{"compound": "an extra Ag atom in fluorosilicate glass (SiOF) with 7% F", "system": "Fermi level at mid-gap", "method": "r²SCAN", "remark": "not checked against measurements; the glass is a bond-switching model", "thermodynamically stable charge state [e]": 1}
{"compound": "B4 OZn", "system": "Cu replacing Zn adjacent to Si replacing Zn, charge +2, spin 1/2, about C1 symmetry, nucleus: O with 1 Cu at 1.88 Å and 3 Zn at 1.98 to 2.00 Å, 1.88 Å from the atom with the most spin", "method": "r²SCAN on HSE06 geometries", "remark": "in a test radical the isotropic part was over 25% off the all-electron value", "a_iso(¹⁷O) [MHz]": -17.7, "anisotropic ¹⁷O hyperfine coupling constant b (A∥ = a + 2b) [MHz]": -14.5}
{"compound": "cubic GaSb", "system": "Ag at an interstitial site, with the pure elements as reservoirs", "method": "rev-vdW-DF2 with HSE06 band edges", "remark": "an unsure finite-size correction; a lower state may be missing; not checked against measurements", "formation energy with the Fermi level at midgap [eV]": 1.46, "favored charge state for the Fermi level at the gap center [e]": 1}
{"compound": "OH-saturated 4H-SiC(0001), each outermost Si carrying one OH", "system": "ordered monolayer of the silanetriol C10H7F17O3Si (O-H* + R-Si(OH)3 → O-Si(OH)2R* + H2O, R = 1H,1H,2H,2H-perfluorodecyl), 2.44 molecules per nm², 1 per cell", "method": "rev-vdW-DF2", "remark": "this kind of calculation missed its lab check; on the hexagonally stacked one of this polytype's two terraces; such changes were mostly too negative; the silanes aren't cross-linked; the uncoated slab has two close forms, which differ in work function", "coating-induced work function change Δφ from the vacuum level shift under flat-band conditions [eV]": 0.29}
{"compound": "F-43m BAs with [Si_As] = 1.1×10²¹ cm⁻³ (3.12% of As sites)", "system": "periodic array of neutral dopants, at the undoped r2SCAN lattice, no spin-orbit coupling", "method": "HSE06 on r²SCAN geometries", "remark": "not checked against measurements", "cell volume times rms matrix element of the dopant potential between valence states separated by 0.66 Å⁻¹ and lying 0.48 eV from the band edge [eV Å³]": 43}
{"compound": "CH₃NH* → CH₃* + NH* on HfSi(210) (Si-term., b < c < a)", "method": "harmonic transition-state theory on RPBE//rev-vdW-DF2", "log10 of the forward rate constant in s⁻¹ at 200 °C": -1.3, "log10 of the forward rate constant in s⁻¹ at 300 °C": 1.3, "log10 of the forward rate constant in s⁻¹ at 400 °C": 3.2, "log10 of the reverse reaction rate per site in s⁻¹ at unit coverages and 300 °C": -3.5}
{"compound": "Si₀.₅Ge₀.₅(100) with all dimers as OH–Si–Ge–H, alternating in orientation along the row", "system": "Zr atom (in C8H25N4Zr; bonded to 4 N, and to O of the surface) of reacted Zr(NMe2)4 (turned into C8H25N4Zr (with H from the slab, on O)), coverage 0.82 per nm²", "method": "HSE06 ΔSCF on r²SCAN+rVV10 geometries", "remark": "its lab check passed, but had no case like this; one random arrangement of the alloy; its calibration, in a metal, may not carry over; other products may be lower; less sure, as electrons probably drifted into a level that the hole pulls down; less sure for a transition metal in a compound", "E_B(Zr 3d5/2) (adsorbate-free surface E_vac = 0, calibrated to one experimental line) [eV]": 184.93}
{"compound": "amorphous indium gallium zinc oxide (In:Ga:Zn = 1:3:2 in atomic ratio) with interstitial oxygen", "system": "at a site where it rests at charge 0 as a peroxide ion, with O bonded to Ga at 1.94 Å, Ga at 2.12 Å, and O bonded to Zn at 2.02 Å, Ga at 2.16 Å, Zn at 2.19 Å", "method": "HISS", "remark": "a learned potential made the glass; not checked against measurements, and a related check on crystals missed; a single hole may be bound too weakly; one site in one model; a lower form of another sort isn't counted", "effective correlation energy U [eV]": -0.80}